vacancy-ordered double perovskite cesium hexachlorotungstate(IV) in Fm-3m, no. 225, (110) facet, 14.3 Å slab / vdW-DF-C09 (remark: doubtful: it includes the strain energy of another functional's geometry) / surface energy: 0.29 J/m2
CoPd in R-3m, (11-20) surface, 4.0 Å film / EAM (force field) / surface energy: 1.97 J/m2